DFT results

When the point defect F_{i} in glassy O0.6667Te0.3333 (mean over sites) is calculated with HSE (remark: this method failed its lab check; a learned potential made the glass), the transition level above valence band (0/-1) is 0.79 eV and the transition level below conduction band (0/-1) is 3.14 eV.